First-principles data

α-Al2O3, V_O-C_O complex, charge +1, spin 1/2, about C1 symmetry, nucleus: Al with 4 O at 1.77 to 2.03 Å and 1 C at 1.87 Å, 1.87 Å from the atom with the most spin | PBEsol on HSE06 geometries (remark: the isotropic part lacks core polarization) | a_iso(²⁷Al) -28.4 MHz | ²⁷Al anisotropic hyperfine constant b (A∥ = a + 2b) 2.61 MHz